Formula & Case & Method & Remark & Result \\
\hline
breaking of the Si-O bond in a cluster model of SiO$_2$, Si(OH)$_2$F-OSiH$_3$, on reaction with HF$_2$⁻ in the aqueous phase & +1 explicit H2O, [etchant] = 1 M, associative route & LC-ωPBE-D3(BJ)/SMD//B3LYP-D4 & this method missed its lab check; with so few waters the barrier may be far off & overall free-energy barrier ΔG‡ (25 °C, largest climb from the reactants or any earlier minimum) 40.0 kJ mol⁻¹; log10(k$_{Eyring}$/s⁻¹) per bond at 25 °C with 1 mol/L etchant 5.8 \\
Al–O bond-breaking reaction of the Al$_2$O$_3$ model cluster Al(OH)$_2$(H$_2$O)-OAl(OH)$_2$(H$_2$O) with AcOH in water & explicit solvation by 3 further H2O, 1 mol dm⁻³ etchant, mechanism in which the metal first coordinates the new ligand & ωB97M-V/C-PCM//B3LYP-D4 & this method missed its lab check; the metal has fewer neighbors than in many solids, so may react far more easily than its film; the metal may hold too few waters; ωB97M-V's barriers on metals are below measured ones; forms with a further bridge, which can be much lower, were left out & overall free-energy barrier ΔG‡ (25 °C, largest climb from the reactants or any earlier minimum) 57.9 kJ mol⁻¹; log10(k$_{Eyring}$/s⁻¹) per bond at 25 °C with 1 mol/L etchant 2.7 \\
aqueous acid attack by H$_3$O⁺ on cluster-modeled InP (In(OH)$_2$(H$_2$O)-PH$_2$) with hydrolytic In-P bond rupture & microsolvated by 4 additional H2O, c(etchant) = 1 mol/L, bond hydrolysis & ωB97M-V/C-PCM//B3LYP-D4 & this method missed its lab check; the metal has fewer neighbors than in many solids, so may react far more easily than its film; the metal may hold too few waters; ωB97M-V's barriers on metals are below measured ones & overall free-energy barrier ΔG‡ (25 °C, largest climb from the reactants or any earlier minimum) 99.8 kJ mol⁻¹; log10(k$_{Eyring}$/s⁻¹) per bond at 25 °C with 1 mol/L etchant -4.7 \\
aqueous cleavage of the Si-O bond of Si(CH=CH2)(CH3)2-OSiH3 (a cluster model of a silylated oxide or low-k film) by HF2⁻ & associative pathway, 3 additional explicit waters, etchant concentration 1 mol/L & ωB97M-V/C-PCM//B3LYP-D4 & this method missed its lab check & overall free-energy barrier ΔG‡ (25 °C, largest climb from the reactants or any earlier minimum) 83.0 kJ mol⁻¹; log10(k$_{Eyring}$/s⁻¹) per bond at 25 °C with 1 mol/L etchant -1.8 \\
breaking of the Si-N bond by HF$_2$⁻(aq) in SiN_x modeled as the cluster Si(NH$_2$)$_3$-NH$_2$ & no added explicit water, 1 mol L⁻¹ etchant, alternative associative mechanism to the lowest-lying path found & r2SCAN-D4/SMD//B3LYP-D4 & this method missed its lab check; with so few waters the barrier may be far off; ωB97M-V's Si-N barriers are far below those from measured etch rates & overall free-energy barrier ΔG‡ (25 °C, largest climb from the reactants or any earlier minimum) 67.7 kJ mol⁻¹ \\
the aqueous oxidation of the Si-Si bond of SiF3-SiH2PH2 (a cluster model of phosphorus-doped silicon) by peracetic acid & 3 further explicit waters, etchant at 1 mol/L, multistep oxidation & LC-ωPBE-D3(BJ)/SMD//B3LYP-D4 & this method missed its lab check & overall free-energy barrier ΔG‡ (25 °C, largest climb from the reactants or any earlier minimum) 66.9 kJ mol⁻¹; log10(k$_{Eyring}$/s⁻¹) per bond at 25 °C with 1 mol/L etchant 1.1 \\
aqueous-phase Si–O bond cleavage by H2O, aided by NH$_3$, in the SiO_xN_y model cluster Si(NH$_2$)(OH)$_2$-OSiH$_3$ & associative pathway, 3 additional explicit waters, etchant concentration 1 mol/L & ωB97M-V/SMD//B3LYP-D4 & this method missed its lab check; probably overstates the barrier, as another protonated group would leave first & Δ‡G at 25 °C (greatest increase from the reactants or any preceding local minimum, counting those off the path) 62.1 kJ mol⁻¹; log10(k$_{Eyring}$/s⁻¹) per bond at 25 °C with 1 mol/L etchant 1.9; base-10 logarithm of the second-order rate constant per bond in L/(mol·s) from the Eyring equation at 25 °C and infinite dilution 2.5 \\
aqueous cleavage of the Si-N bond of Si(SiH3)3-NHSiH3 (a cluster model of silicon-rich nitride) by HF with H3O⁺ & with 3 extra water molecules treated explicitly, 1 mol L⁻¹ preassembled etchant, via an associative pathway & ωB97M-V/SMD//B3LYP-D4 & this method missed its lab check; ωB97M-V's Si-N barriers are far below those from measured etch rates & overall free-energy barrier ΔG‡ (25 °C, largest climb from the reactants or any earlier minimum) 12.7 kJ mol⁻¹; log10(k$_{Eyring}$/s⁻¹) per bond at 25 °C with 1 mol/L pre-associated etchant 10.6 \\
the aqueous oxidation of the Si-H bond of Si(GeH3)3-H (a cluster model of SiGe) by H2SO5 & 3 further explicit waters, etchant at 1 mol/L, its parts already together, one-step oxidation & PBE0-D3(BJ)/SMD//B3LYP-D4 & this method missed its lab check; B3LYP-D4 and ωB97M-V disagree, so the saddle may be misplaced & overall free-energy barrier ΔG‡ (25 °C, largest climb from the reactants or any earlier minimum) 103.2 kJ mol⁻¹; log10(k$_{Eyring}$/s⁻¹) per bond at 25 °C with 1 mol/L pre-associated etchant -5.3 \\
the aqueous cleavage of the Si-N bond of SiF3-N(SiH3)2 (a cluster model of silicon nitride) by HF & no further explicit waters, etchant at 1 mol/L, associative path & ωB97M-V/C-PCM//B3LYP-D4 & this method missed its lab check; ωB97M-V's Si-N barriers are far below those from measured etch rates & overall free-energy barrier ΔG‡ (25 °C, largest climb from the reactants or any earlier minimum) 99.4 kJ mol⁻¹; log10(k$_{Eyring}$/s⁻¹) per bond at 25 °C with 1 mol/L etchant -4.6 \\
NH$_4$⁺-assisted cleavage by F⁻ of the Si–Ge bond in a SiH$_2$(GeH$_3$)-GeH$_3$ cluster representing SiGe in water & with 3 extra water molecules treated explicitly, 1 mol L⁻¹ preassembled etchant, via an associative pathway & PBE0-D3(BJ)/SMD//B3LYP-D4 & this method missed its lab check; ωB97M-V's barriers for Ge and SiGe are far above those from measured etch rates & overall free-energy barrier ΔG‡ (25 °C, largest climb from the reactants or any earlier minimum) 95.9 kJ mol⁻¹; log10(k$_{Eyring}$/s⁻¹) per bond at 25 °C with 1 mol/L pre-associated etchant -4.0 \\
aqueous Si-Si cleavage reaction between HF and the SiH$_2$(SiH$_3$)-SiH$_3$ cluster model of silicon & +1 explicit H2O, [etchant] = 1 M, associative route & PBE0-D3(BJ)/SMD//B3LYP-D4 & this method missed its lab check & overall free-energy barrier ΔG‡ (25 °C, largest climb from the reactants or any earlier minimum) 155.2 kJ mol⁻¹; log10(k$_{Eyring}$/s⁻¹) per bond at 25 °C with 1 mol/L etchant -14.4 \\
the aqueous oxidation of the Si-Ge bond of SiH2(OH)-GeH3 (a cluster model of SiGe) by H2O2 with F⁻ & 3 further explicit waters, etchant at 1 mol/L, its parts already together, an alternative to the lowest path found, multistep oxidation & LC-ωPBE-D3(BJ)/SMD//B3LYP-D4 & this method missed its lab check; ωB97M-V's barriers for Ge and SiGe are far above those from measured etch rates & overall free-energy barrier ΔG‡ (25 °C, largest climb from the reactants or any earlier minimum) 109.5 kJ mol⁻¹ \\
aqueous cleavage of the Si-H bond of SiH(CH3)2-H (a cluster model of hydrogen-rich SiC or SiCO) by HF & 3 more waters included explicitly, 1 mol dm⁻³ etchant, proceeds directly with no adduct & ωB97M-V/C-PCM//B3LYP-D4 & this method missed its lab check & overall free-energy barrier ΔG‡ (25 °C, largest climb from the reactants or any earlier minimum) 116.2 kJ mol⁻¹; log10(k$_{Eyring}$/s⁻¹) per bond at 25 °C with 1 mol/L etchant -7.6 \\
OH⁻-mediated Si–Ge bond breaking with N(CH$_3$)$_4$⁺ participation in the SiGe model compound Si(GeH$_3$)$_3$-GeH$_3$ in water & with 3 extra water molecules treated explicitly, 1 mol L⁻¹ preassembled etchant, via an associative pathway & ωB97M-V/SMD//B3LYP-D4 & this method missed its lab check; ωB97M-V's barriers for Ge and SiGe are far above those from measured etch rates & overall free-energy barrier ΔG‡ (25 °C, largest climb from the reactants or any earlier minimum) 44.1 kJ mol⁻¹; log10(k$_{Eyring}$/s⁻¹) per bond at 25 °C with 1 mol/L pre-associated etchant 5.1 \\
the aqueous oxidation of the Si-Si bond of Si(OH)-Si at a corner of a ten-atom cage cut from silicon and capped with H, as on a (111) face (a cluster model of silicon) by H2SO5 & 3 further explicit waters, etchant at 1 mol/L, its parts already together, multistep oxidation & ωB97M-V/SMD//B3LYP-D4 & this method missed its lab check & overall free-energy barrier ΔG‡ (25 °C, largest climb from the reactants or any earlier minimum) 95.7 kJ mol⁻¹; log10(k$_{Eyring}$/s⁻¹) per bond at 25 °C with 1 mol/L pre-associated etchant -4.0 \\